[r²SCAN] indium gallium oxide (amorphous, 2 In per 1 Ga), O atom (bonded to 2 In and 2 Ga; 2.80 Å from the defect) at an O vacancy holding one H (charge +1; as H on metal; the missing O was bonded to 2 In and 1 Ga; nearest metals Ga at 1.9 Å, In at 2.3 Å, In at 2.6 Å, In at 3.2 Å and In at 3.4 Å) (remark: not checked against measurements; a learned potential made the glass; without the cell's charged background, about 0.2 eV higher per unit of positive charge; with the core hole its sign may differ): O 1s binding energy shift without final-state effects, relative to the O average in the defect-free film = 0.12 eV, defect-induced initial-state shift in the O 1s binding energy of the same atom = 0.15 eV
[r2SCAN+rVV10//rev-vdW-DF2] reaction Ir(C2H4)2(Cp)* → Ir(C2H4)(Cp)* + C2H4* on Ir(111) precovered with 5.6 CO per nm², 1.61 nm² cell (remark: the same calculation in rev-vdW-DF2 missed its lab check on clean surfaces' barriers; DFT didn't follow the whole path): reaction barrier measured from the adsorbed reactant = 1.23 eV, E_a,app (from the gas-phase reactant) = -0.01 eV
[r2SCAN on r2SCAN+rVV10 geometries] slab model of the monoclinic ZrO2 (001) surface (P21/c, free-standing, 6 cation layers), 2×1 cell, bare, doped with 2 La for Zr and 1 O vacancy per 54 Å² cell, dopants in the second cation layer (remark: not checked against measurements; includes a lasting rearrangement of the host): solution energy (hexagonal La2O3 consumed, monoclinic ZrO2 formed) = -0.204 eV per La, vacuum-level offset of the doped film minus that of the undoped film (dopant-side face relative to the opposite face) = -0.51 eV
[r²SCAN] InGaZnO4 in a low-density amorphous state at 5.53 g/cm³, O atom (bonded to 1 In and 2 Ga; 3.87 Å from the defect) at an O vacancy holding one H (charge -1; as H on metal; the missing O was bonded to 3 In and 1 Zn; nearest metals Zn at 2.1 Å, In at 2.3 Å, In at 2.5 Å, In at 2.5 Å and In at 2.8 Å) (remark: such values missed their lab check; a learned potential made the glass; it may ionize in a larger cell; metals trap two of the electrons, and in HSE06 such forms are almost never as stable as charge +1): nuclear quadrupole coupling constant C_Q of ¹⁷O = 5.51 MHz, asymmetry parameter η of the electric field gradient tensor = 0.28
[harmonic transition-state theory on r2SCAN+rVV10//rev-vdW-DF2] H2* → 2 H* on the (110) facet of CoAl, Al/Co-terminated and precovered with 7.7 CH3 per nm², 0.91 nm² cell (remark: the same calculation in rev-vdW-DF2 missed its lab check on clean surfaces' barriers; it may split as it lands; the slab's lower magnetic state isn't used): log10(k_1/s⁻¹), forward step, T = 200 °C = -1.3, log10(k_1/s⁻¹), forward step, T = 300 °C = 0.7, log10(k_1/s⁻¹), forward step, T = 400 °C = 2.0
[HSE06 on r2SCAN geometries] amorphous Ga2O3, O atom (of a hydroxyl; neighbours Ga at 1.90 Å (which has 5 O), Ga at 2.04 Å (6 O); H at 1.000 Å; 1.0 Å from the defect) at interstitial H (charge -1; as a hydroxyl; nearest metals Ga at 2.4 Å, Ga at 2.4 Å, Ga at 2.6 Å, Ga at 2.6 Å and Ga at 2.6 Å) (remark: such values missed their lab check; a learned potential made the glass; metals trap two of the electrons; includes a lasting rearrangement of the glass): nuclear quadrupole coupling constant C_Q of ¹⁷O = -3.94 MHz, asymmetry parameter η of the electric field gradient tensor = 0.34
[B3LYP-D4/C-PCM] the intermediate in the aqueous cleavage of the Si-N bond of Si(CH3)2(NH2)-NHSiH3 (a cluster model of SiCN) by HO2⁻ (keeping its O-O bond), 3 further explicit waters, etchant at 1 mol/L, associative path; at this point: adduct: distance between the central Si and the leaving N = 1.892 angstrom, d(Si–O) of the new bond = 1.995 angstrom, bond angle between the newly attached and departing groups = 172 degrees
[r²SCAN] indium zinc oxide (amorphous, 1 In per 1 Zn), O atom (bonded to 1 In and 2 Zn; 3.49 Å from the defect) at interstitial H (charge -1; as H on metal; nearest metals Zn at 1.7 Å, In at 1.9 Å, Zn at 2.9 Å, Zn at 3.3 Å and Zn at 3.4 Å) (remark: not checked against measurements; a learned potential made the glass; usually not the lowest form at this charge; includes a lasting rearrangement of the glass; without the cell's charged background, about 0.2 eV higher per unit of positive charge; with the core hole its sign may differ): O 1s binding energy shift without final-state effects, relative to the O average in the defect-free film = -0.62 eV, defect-induced initial-state shift in the O 1s binding energy of the same atom = 0.02 eV